{"compound": "a-HfO2 surface, no adsorbates", "system": "ligand transfer O* + COCl2 → O-COCl* + Cl*, which hands Cl to a top Hf atom (originally bonded to 5 O), 1.19 nm² surface cell", "method": "r2SCAN+rVV10", "remark": "one patch of a glass that a learned potential made", "Cl-Hf separation at the saddle point (bond formed in the reaction) [Å]": 2.71, "C-O separation at the saddle point (bond formed in the reaction) [Å]": 2.21, "C-Cl separation at the saddle point (bond broken in the reaction) [Å]": 1.93, "lower bound for the TS imaginary mode (magnitude) [cm⁻¹]": 177}